First-principles data

trigonal Bi2Zn2Ba (space group P-3m1) | BEEF-vdW | softest optical mode frequency at q = 0 (negative if unstable) 22.82 1/cm
Pd2AuBi4 (space group R-3m) | LDA | N(E) within ~0.2 eV of EF 0.401 states/eV per atom
BiSb3SeTe5, nanosheet, uniaxially strained in-plane by +1%, normal to a shortest lattice vector | HSE06@PBE (remark: doubtful) | E_vac − E_VBM 5.25 eV
trigonal Pd2Fe7 (space group P-3m1) | r²SCAN | net magnetic moment μ 2.38 Bohr magnetons per atom
tetragonal AuRh6Co (space group P4/mmm) | BEEF-vdW (remark: not the ground state; doubtful: it includes the strain energy of another functional's geometry) | enthalpy of formation 0.16 eV/atom
rhombohedral SiCl3 (space group R-3), ε_biax = -0.8% in the (0001) plane | optB88-vdW (remark: doubtful) | conduction-band effective mass 1.57 m_0
trigonal Mo2SnSe2Te4 (space group P3m1) | SCAN+rVV10 | N(E) within ~0.2 eV of EF 0.206 states/eV per atom
triclinic C20H14N4 (space group P-1), at 6 gigapascals | LDA | theoretical bandgap 1.67 eV
rhombohedral W2Ca6N6O (space group R-3), at 3 gigapascals | HSE | strong-absorption onset (α = 10 μm⁻¹) 2.497 eV | power reflection coefficient at 589 nm 21.88 % | refractive index at a wavelength of 589 nm 2.758 | k (589 nm) 0.000 | refractive index at a wavelength of 193 nm 2.288 | k (193 nm) 1.450
SbAl7As8 (space group Pmm2) | GFN1-xTB (tight binding) | volume 22.5 Å³/atom
rhombohedral Ti3Y5N8 (space group R-3m), [1-100] axis strained uniaxially by -0.8% | r²SCAN | avg. transverse strain εT 0.168 %
orthorhombic Pd6CoFe5 (space group Immm) | PET-OMat-S (machine-learned potential) | softest optical mode frequency at q = 0 (negative if unstable) 89.57 1/cm
orthorhombic RuCrP (space group Pnma) | HSE | theoretical bandgap 0.35 eV
Ba2PbMoO6 (space group C2/m) | GGA-PBEsol (remark: doubtful) | direction-averaged hole mass mh (harmonic mean) 0.382 m_0
hexagonal Ga3RhIr2Zr3 (space group P-62m) | PET-MAD-S 1.6 (machine-learned potential) (remark: doubtful: it relaxed to a cell whose proportions differ from the given one's by over 8%) | VRH shear modulus G 71.10 GPa | Hill-averaged Young's modulus 185.8 GPa | C11 264.1 GPa | C12 108.8 GPa | C13 132.0 GPa | C33 183.6 GPa
NbRe2S4Se2 (space group P3m1) | r2SCAN+D3(BJ) | theoretical bandgap 0.00 eV
alpha-CrSr2O4 (space group I4/mmm), parallel spin configuration | BLYP | N(E) within ~0.4 eV of EF 0.347 states/eV per atom | DOS spin polarization near EF 92.00 % | largest local magnetic moment (spin contribution) 1.784 μ_B
monoclinic PtCoZr2Si2 (space group C2/m) | PET-OMat-S (machine-learned potential) | enthalpy of formation -0.95 eV/atom
hexagonal Na3Sr3Sb2Bi (space group P-62m) | revM06 | theoretical bandgap 2.59 eV
CaPdAl6 (space group P4/mmm) | HSE | N(E) within ~0.2 eV of EF 0.240 states/eV per atom
tetragonal SnMnNa2S4 (space group I-4) | r²SCAN | net magnetic moment μ 0.00 Bohr magnetons per atom
Au5Cd (space group P-62m) | SevenNet-l3i5 (machine-learned potential) (remark: without LO-TO splitting) | highest-frequency Γ mode without LO–TO splitting 120 1/cm
monoclinic ordered PbS0.25Se0.5Te0.25 (space group P2/m), at 1.5 gigapascals | r²SCAN | volume 29.3 Å³/atom
CrF6 (space group R-3), at 6 GPa | r2SCAN+rVV10 | (V − V0)/V0 -13.89 %